When Ni12AlP3 (No. 123) (at 6 GPa) is calculated with r²SCAN, the electronic density of states near the Fermi level (within about 0.4 eV) is 0.706 states/eV per atom. When Sc2Fe2CSn2 (No. 12) (spins ferromagnetic) is calculated with PBEsol, the electronic density of states near the Fermi level (within about 0.4 eV) is 0.746 states/eV per atom, the near-E_F spin polarization is -2.93 % and the max. atomic spin moment m_s is 0.983 Bohr magnetons. When Y7LuC3N (No. 160) (at 4.5 GPa) is calculated with PBEsol, the electronic density of states near the Fermi level (within about 0.4 eV) is 0.785 states/eV per atom. We ran PBEsol on Ta7Cu6 (No. 166) (+1.5% biaxial strain in the (0001) plane, other dimensions held) and found that its electronic density of states near the Fermi level (within about 0.4 eV) is 0.789 states/eV per atom, its energy relative to the unstrained structure is 9.158 meV per atom and its half-trace of the in-plane stress tensor (compression negative) is 6.619 GPa. When ordered ZrNb2MoSi1.5Ge0.5 (No. 5) is calculated with PBEsol, the electronic density of states near the Fermi level (within about 0.4 eV) is 0.729 states/eV per atom. We ran r²SCAN on Y3IrCuNiAl3 (P-6) and found that its electronic density of states near the Fermi level (within about 0.4 eV) is 0.742 states/eV per atom. We ran HISS on WAs (No. 63) and found that its electronic density of states near the Fermi level (within about 0.4 eV) is 0.359 states/eV per atom. When SrMoO3 (No. 74) (+1.6% biaxial strain in the (001) plane, other dimensions held) is calculated with PBEsol, the electronic density of states near the Fermi level (within about 0.4 eV) is 0.384 states/eV per atom, the energy relative to the unstrained structure is 8.502 meV per atom and the half-trace of the in-plane stress tensor (compression negative) is 6.654 GPa. When MnCu7 (No. 139) (on the lattice of MnPt7) is calculated with r²SCAN, the electronic density of states near the Fermi level (within about 0.4 eV) is 0.361 states/eV per atom and the max. atomic spin moment m_s is 4.225 Bohr magnetons. We ran r²SCAN on LaCuN3 (No. 166) (on the lattice of LaCuO3) and found that its electronic density of states near the Fermi level (within about 0.4 eV) is 0.673 states/eV per atom. We ran PBEsol+SOC on TiAg (No. 227) and found that its electronic density of states near the Fermi level (within about 0.4 eV) is 1.384 states/eV per atom, its max. atomic spin moment m_s is 0.918 Bohr magnetons and its maximum magnitude of the site-projected orbital moment is 0.018 Bohr magnetons. When ordered Ti2InSn2.5Ge0.5 (No. 8) is calculated with r²SCAN, the electronic density of states near the Fermi level (within about 0.4 eV) is 0.456 states/eV per atom. When Mg5Pt6Al (No. 71) is calculated with mBEEF, the electronic density of states near the Fermi level (within about 0.4 eV) is 0.221 states/eV per atom. When Pd3Ni3Ag2AuSn6 (No. 146) (-1% biaxial strain in the (10-10) plane) is calculated with PBEsol, the electronic density of states near the Fermi level (within about 0.4 eV) is 0.356 states/eV per atom, the energy relative to the unstrained structure is 2.054 meV per atom and the half-trace of the in-plane stress tensor (compression negative) is -2.004 GPa. When Mn5Al6 (No. 71) is calculated with r2SCAN+rVV10, the electronic density of states near the Fermi level (within about 0.4 eV) is 0.461 states/eV per atom, the near-E_F spin polarization is -33.60 % and the max. atomic spin moment m_s is 3.138 Bohr magnetons. We ran HSE06 on Ir4Rh4Zn4MgAl3 (P-42m) (remark: doubtful) and found that its electronic density of states near the Fermi level (within about 0.4 eV) is 0.245 states/eV per atom. When BaAlAsPO8 (No. 156) (+3.6% shear strain between [1-100] and [0001]) is calculated with PBEsol, the electronic density of states near the Fermi level (within about 0.4 eV) is 0.525 states/eV per atom, the energy relative to the unstrained structure is 1.526 meV per atom and the τ is 0.997 GPa. When SrLi6Zn4 (No. 187) (on the lattice of SrMg6Zn4) is calculated with HSE06, the electronic density of states near the Fermi level (within about 0.4 eV) is 0.421 states/eV per atom. We ran optB88-vdW on C14 YOs2 (No. 194) and found that its electronic density of states near the Fermi level (within about 0.4 eV) is 0.955 states/eV per atom. When MgCu4P2 (No. 136) is calculated with PBEsol (remark: doubtful), the electronic density of states near the Fermi level (within about 0.4 eV) is 0.146 states/eV per atom. We ran HISS on Fe11Si5 (Pm-3m) and found that its electronic density of states near the Fermi level (within about 0.4 eV) is 0.277 states/eV per atom, its near-E_F spin polarization is -22.56 % and its max. atomic spin moment m_s is 3.224 Bohr magnetons. When La2NiSb (No. 62) (+1% uniaxial strain along [001]) is calculated with r²SCAN, the electronic density of states near the Fermi level (within about 0.4 eV) is 0.744 states/eV per atom, the energy relative to the unstrained structure is 0.459 meV per atom and the axial stress under uniaxial loading (tensile positive) is 0.479 GPa. We ran r²SCAN on RhSn4 (P3121) (at 0.5 GPa) and found that its electronic density of states near the Fermi level (within about 0.4 eV) is 0.284 states/eV per atom. We ran N12 on AgCu3Se2 (No. 12) and found that its electronic density of states near the Fermi level (within about 0.4 eV) is 0.116 states/eV per atom.